compound & system & method & remark & E$_{TS}$ relative to the separated reactants [eV] & energy barrier with respect to the adsorbed state [eV] & reaction energy from the separated reactants to the adsorbed products [eV] & net reaction energy with reactants and products at infinite separation [eV] \\
\hline
OH-terminated amorphous SiO$_2$ (4.1 OH nm⁻²) & reaction O-H* + MoO2Cl2 → O-MoO2Cl* + HCl at a full inhibitor layer of CF3COOH (bound by CF3COOH + OH* → C2O2F3* + H2O; 3.4 per nm²), less one molecule per cell,, 1.45 nm² supercell & r2SCAN+rVV10 & not checked against measurements; one patch of a glass that a learned potential made; the slab has a lower form & 0.26 & 0.99 & -0.28 & 0.10 \\